Q: What does PET-MAD-S 1.6 (machine-learned potential) give for Mg₃Y (#221) (remark: without LO-TO splitting)?
A: The highest optical phonon frequency at Γ is 222 cm-1.

Task: estimate the GFN1-xTB (tight binding) result for ordered Si₀.₅Ge₀.₅ (#69) (-0.5% equibiaxial strain in (001)).
Answer: strain energy E_s 0.438 meV atom⁻¹ and mean biaxial stress (tension positive) -0.580 GPa

Task: estimate the PBEsol result for BaSn₂ (#164) (remark: without LO-TO splitting).
Answer: highest optical phonon frequency at Γ 155 cm-1

Q: What does PET-OMat-S (machine-learned potential) give for NbRu₄Zn₂Ge (#123) (remark: without LO-TO splitting)?
A: The highest optical phonon frequency at Γ is 251 cm-1.